Calculated properties

With DFT (r2SCAN), we obtain for the (110) surface of Pd5Cu4 in I4/mmm (5.7 Å film) an electronic density of states near the Fermi level (within about 0.2 eV) of 0.825 states/eV per atom. With DFT (PBEsol), we obtain for the (11-20) surface of CaPdCuGa in R3m (8.6 Å film) (remark: doubtful) an electronic density of states near the Fermi level (within about 0.2 eV) of 0.480 states/eV per atom. With hybrid DFT (HSE06), we obtain for Ag5Al in No. 65 an electronic density of states near the Fermi level (within about 0.2 eV) of 0.251 states/eV per atom. With DFT (PBEsol), we obtain for the NbV4Mn5 (1 1 0) surface in No. 123 (4.1 Å slab) (remark: doubtful) an electronic density of states near the Fermi level (within about 0.2 eV) of 1.193 states/eV per atom, a DOS spin polarization near EF of -27.44 % and a highest spin magnetic moment among all atomic sites of 1.364 μB. With DFT (r2SCAN), we obtain for the Ag2ClF2 (0 0 1) surface in No. 70 (9.5 Å slab) an electronic density of states near the Fermi level (within about 0.2 eV) of 0.609 states/eV per atom. With vdW-DF-C09, we obtain for a (001) slab of RuFeIr3 (thickness: approx. 10 Å, indexing: ordered cell) an electronic density of states near the Fermi level (within about 0.2 eV) of 1.151 states/eV per atom, a DOS spin polarization near EF of 3.74 % and a highest spin magnetic moment among all atomic sites of 1.995 μB. With DFT (PBEsol), we obtain for the (001) surface of ZrCd in P4/nmm (8.9 Å film) an electronic density of states near the Fermi level (within about 0.2 eV) of 1.353 states/eV per atom. With hybrid DFT (HSE06), we obtain for the SnGe3C2 (11-20) surface in No. 156 (7.2 Å slab) an electronic density of states near the Fermi level (within about 0.2 eV) of 0.166 states/eV per atom. With DFT (PBEsol), we obtain for the BaPt3 (11-20) surface in No. 166 (9.1 Å slab) an electronic density of states near the Fermi level (within about 0.2 eV) of 0.762 states/eV per atom. With DFT (PBEsol), we obtain for MgLa3Al in Cmcm an electronic density of states near the Fermi level (within about 0.2 eV) of 0.981 states/eV per atom, a Voigt–Reuss–Hill shear modulus of 19.59 GPa, a Hill Young's modulus EH of 50.07 GPa, an isotropic Poisson ratio (VRH) of 0.278, a polycrystalline longitudinal elastic wave velocity vl of 3.445 km s⁻¹ and a shear sound speed (polycrystalline) of 1.911 km s⁻¹. Calculations on a (111) slab of TiAl3 (thickness of about 11 Å, with substitution of the outermost Al by Co) with hybrid DFT (HSE06) yield an electronic density of states near the Fermi level (within about 0.2 eV) of 0.454 states/eV per atom. Calculations on the MgScZn3 (0 0 1) surface in No. 63 (4.3 Å slab) with hybrid DFT (HSE06) yield an electronic density of states near the Fermi level (within about 0.2 eV) of 0.571 states/eV per atom. Calculations on Y3Pt2AuZn3 in No. 189 with r2SCAN+SOC yield an electronic density of states near the Fermi level (within about 0.2 eV) of 0.635 states/eV per atom. With WC, we obtain for a (100) slab of PdZrAs2 (around 8 Å in thickness, indices relative to the ordered structure's axes, outermost Pd exchanged for Pt) an electronic density of states near the Fermi level (within about 0.2 eV) of 0.666 states/eV per atom. With DFT (r2SCAN), we obtain for the CrRu3 (11-20) surface in No. 187 (4.0 Å slab) (remark: doubtful) an electronic density of states near the Fermi level (within about 0.2 eV) of 1.218 states/eV per atom. Calculations on the (110) surface of CoPt4Ni in P4/mmm (7.7 Å film) with hybrid DFT (HSE06) yield an electronic density of states near the Fermi level (within about 0.2 eV) of 0.338 states/eV per atom, a DOS spin polarization near EF of 1.30 % and a highest spin magnetic moment among all atomic sites of 2.540 μB. Calculations on the CaTaIr (1 0 0) surface in No. 129 (4.5 Å slab) with DFT (r2SCAN) yield an electronic density of states near the Fermi level (within about 0.2 eV) of 1.071 states/eV per atom. Calculations on the SrCa2Pd2 (1 0 0) surface in No. 127 (3.9 Å slab) with TM (remark: doubtful) yield an electronic density of states near the Fermi level (within about 0.2 eV) of 0.408 states/eV per atom. With DFT-LDA, we obtain for a 2D form of HfZr2NbS8 in No. 12 (2 layers thick) an electronic density of states near the Fermi level (within about 0.2 eV) of 0.304 states/eV per atom. Calculations on the Au2Ag2SnBi (1 0 0) surface in No. 107 (4.1 Å slab) with DFT (PBEsol) (remark: doubtful) yield an electronic density of states near the Fermi level (within about 0.2 eV) of 0.393 states/eV per atom. With HSEsol+SOC, we obtain for the (110) surface of CaY2Cu in P4/mmm (4.9 Å film) an electronic density of states near the Fermi level (within about 0.2 eV) of 0.521 states/eV per atom. Calculations on the LaRhGa (10-10) surface in No. 189 (18.4 Å slab) with DFT (r2SCAN) yield an electronic density of states near the Fermi level (within about 0.2 eV) of 0.740 states/eV per atom. With SOGGA, we obtain for the NiPS (0 1 0) surface in No. 14 (5.5 Å slab) an electronic density of states near the Fermi level (within about 0.2 eV) of 0.831 states/eV per atom. Calculations on the (10-11) surface of RuRh4 in R-3m (4.6 Å film) with DFT (PBEsol) yield an electronic density of states near the Fermi level (within about 0.2 eV) of 1.780 states/eV per atom.